Crystal; Space group; Case; Theory; Remark; Result
CdTe (cadmium telluride); F-43m; in biaxial tension in (100), equal strains in the plane, free along its normal; DFT-r2SCAN; past the first instability in r2SCAN; "average biaxial true stress at 20% equibiaxial strain 6.28 GPa; average biaxial true stress at 22% equibiaxial strain 7.01 GPa; average biaxial true stress at 24% equibiaxial strain 7.60 GPa; average biaxial true stress at 25% equibiaxial strain 7.73 GPa; average biaxial true stress at 26% equibiaxial strain 7.76 GPa"
ZnO (zinc oxide); P63mc; wurtzite structure, in biaxial tension in (0001), equal strains in the plane, free along its normal; DFT-PBEsol; -; "average biaxial true stress at 6.8% equibiaxial strain 10.2 GPa; average biaxial true stress at 7% equibiaxial strain 9.76 GPa; average biaxial true stress at 8% equibiaxial strain 4.35 GPa"